O vacancy near the a-SiO2/monolayer-MoS2 interface, 8.0 Å into the amorphous SiO2 from interface 1, total charge 0, reaction: Si-Si + H2O → Si-OH + H-Si by HISS (remark: one path at one site in one model; may include a change elsewhere in the stack; not checked against measurements) → formation energy of the initial state from the neutral site and gas-phase H2O 0.30 eV, transition-state energy relative to the isolated neutral site and gas-phase H2O 1.30 eV, final-state energy, E_FS, with the bare neutral site and H2O in the gas phase as the energy zero -2.02 eV